Simulation summary

## Ta2Ti2GeSi (P4mm)
HSE06 results
theoretical band gap: 0.00 eV

## BaPbTi2S6 (P4/mmm), 1 + 1 superlattice
PET-MAD-S 1.6 (machine-learned potential) results
volume: 22.0 Å³/atom

## hexagonal La2O3
HSE06 results
energy of formation: -3.52 eV/atom
observed: formation enthalpy = -428.6 kcal/mol (hexagonal, 298 K)

## PtAg2 (P-3m1)
GGA-PBEsol results
volume: 15.8 Å³/atom

## In2AgCuAu8 (Pmmm), 1/1 SL
HSE06 results
energy of formation: -0.10 eV/atom

## CdNiPtZr (F-43m)
MACE-MPA-0 (machine-learned potential) results
volume: 17.2 Å³/atom

## Hf2Zr2CN2 (P2), 2 + 2 superlattice
r²SCAN results
density: 9.929 g/cm³
mean distance to the nearest neighbour: 2.239 Å
lattice constant a: 5.643 Å
lattice constant b: 6.480 Å
lattice constant c: 5.644 Å
β of the conventional cell: 110.1 °

## CuMgAg2Sc4 (C2/m), 2/2 SL
MACE-MPA-0 (machine-learned potential) results
bulk modulus: 64 GPa

## AgCuGa2Se2Te2 (C2)
r²SCAN results
energy of formation: -0.43 eV/atom

## Cu2AlGaS4 (I-4), 1 + 1 superlattice
mBJ results
median energy of the optical transitions: 6.807 eV

## LuLaO3 (P2/m), 1/1 SL
MACE-MPA-0 (machine-learned potential) results
energy of formation: -3.63 eV/atom

## LaDyCo4B2C2 (Amm2), 1 + 1 superlattice
GGA-PBEsol results
remark: not the ground state
volume: 11.8 Å³/atom

## SnZnO3, nanosheet
MACE-MPA-0+D3(BJ) (machine-learned potential) results
energy of formation: -1.55 eV/atom

## zinc-blende ZnS
HSE06 results
hole mass (harmonic mean over directions): 0.396 m_e
observed: hole mass = 0.59 m_e (zincblende, 300 K)

## Rb2SrCaAsP (Pmm2), 1 + 1 superlattice
GGA-PBEsol results
bulk modulus: 22 GPa

## HfTiFe8Zn2 (P-4m2), 2 + 2 superlattice
r²SCAN results
remark: doubtful
theoretical band gap: 0.00 eV